According to DFT-r2SCAN, AgV2F11 [I4/mcm, No. 140] has an energy above the hull (EAH) of 28 meV/atom, an atomization energy per atom of 4.25 eV atom⁻¹ and a mass per unit volume of 3.54 g cm⁻³.

At the DFT-r2SCAN level, Zr3Pt4Sb4 [I-42m] shows an energy above the hull (EAH) of 0.0 meV/atom, an atomization energy per atom of 5.56 eV atom⁻¹, a mass per unit volume of 10.02 g cm⁻³ and an energy of formation including the spin-orbit interaction of -1.004 eV atom⁻¹.